Computed values

Crystal  System  Theory  Remark  Result
AlH2(dmap) adsorbed on Al/Cu-terminated η2-CuAl(001) (axes b < c < a)  dmap: 1-dimethylamino-2-propoxide  rev-vdW-DF2  -  ΔE_ZPE upon adsorption 0.07 eV; net Bader charge of the adsorbate -0.60 e; work-function difference between the surface with and without the adsorbate, one adsorbate per 1.23 nm² -1.55 eV; wavenumber of the stiffest harmonic adsorbate mode 3044 cm^-1
HF adsorbed on Al/Cu-terminated θ-CuAl2(101)  -  rev-vdW-DF2  -  ΔE_ZPE upon adsorption 0.02 eV; net Bader charge of the adsorbate -0.14 e; work-function difference between the surface with and without the adsorbate, one adsorbate per 1.41 nm² 0.13 eV; wavenumber of the stiffest harmonic adsorbate mode 3268 cm^-1
BHF2 adsorbed on Pt(111)  -  rev-vdW-DF2  some starts fell apart, so it may be short-lived  ΔE_ZPE upon adsorption 0.02 eV; net Bader charge of the adsorbate -0.02 e; work-function difference between the surface with and without the adsorbate, one adsorbate per 1.29 nm² -0.22 eV; wavenumber of the stiffest harmonic adsorbate mode 2625 cm^-1